Calculations on SrAg2Te2 (#139) with r²SCAN yield a ΔHf of -0.8 eV/atom.

With GGA-PBEsol, we obtain for In3GaPSb3 (#6) a ΔHf of -0.1 eV/atom.

With GGA-PBEsol, we obtain for Fe6GaGe (P4/mmm) a ΔHf of -0.1 eV/atom.

With r²SCAN, we obtain for Ce2CuAuO2S2 (#11) (remark: doubtful: it includes the strain energy of another functional's geometry) a ΔHf of -2.1 eV/atom.

With OFR2, we obtain for Ti4AlC2O (#187) a ΔHf of -1.4 eV/atom.

With PET-OMat-S+D3(BJ) (machine-learned potential), we obtain for Ca4P2ClI (R-3m) a ΔHf of -1.7 eV/atom.

Calculations on NaGaSbH (#186) with SevenNet-l3i5 (machine-learned potential) yield a ΔHf of -0.2 eV/atom.

Calculations on Pt2Si (#194) with SCAN (remark: doubtful: it includes the strain energy of another functional's geometry) yield a ΔHf of -0.5 eV/atom. Experiment gives Pt2Si (I4/mmm) a formation enthalpy of -213 kJ/mol (298 K).

Calculations on Al2LaSi2 (#123) with vdW-DF2 yield a ΔHf of -0.3 eV/atom.

With HSE, we obtain for Al3CoNi (#156) a ΔHf of -0.5 eV/atom.

Calculations on PdPb3 (Pmmn) with PET-OMat-S (machine-learned potential) yield a ΔHf of -0.1 eV/atom.

With r²SCAN, we obtain for LiLuNiPb (#216) a ΔHf of -0.4 eV/atom.

With MACE-MPA-0+D3(BJ) (machine-learned potential), we obtain for C2N2O6Se2 (#15) (remark: doubtful: it relaxed to a cell whose proportions differ from the given one's by over 8%) a ΔHf of -0.3 eV/atom.

Calculations on TmMg3 (#221) with GGA-PBEsol yield a ΔHf of 0.0 eV/atom.

With rMS-RPBEl, we obtain for Co3Ni7 (#38) (remark: doubtful: it includes the strain energy of another functional's geometry) a ΔHf of 0.0 eV/atom.

With MACE-MPA-0 (machine-learned potential), we obtain for CoIn2Ni9 (#123) a ΔHf of 0.0 eV/atom.

With GGA-PBEsol, we obtain for CaAgAsS4 (#5) a ΔHf of -0.6 eV/atom.

With r²SCAN+D3(BJ)-ATM, we obtain for SrCuAsF (P4/nmm) a ΔHf of -2.0 eV/atom.

Calculations on Bi3SbSe2Te4 (#6) with rev-vdW-DF2 yield a ΔHf of -0.3 eV/atom.

Calculations on antiperovskite Ti3AlN with MACE-MPA-0 (machine-learned potential) yield a ΔHf of -1.0 eV/atom.

With HSE, we obtain for TiCo2P2 (#139) (remark: doubtful: it includes the strain energy of another functional's geometry) a ΔHf of -0.7 eV/atom.

Calculations on NbIr2Ni (Cmcm) with GGA-PBEsol yield a ΔHf of -0.5 eV/atom.

Calculations on Cr3Fe (#194) with PET-OMat-S (machine-learned potential) yield a ΔHf of 0.3 eV/atom.

Calculations on TiCo2 (#65) with SevenNet-0 (machine-learned potential) yield a ΔHf of -0.3 eV/atom.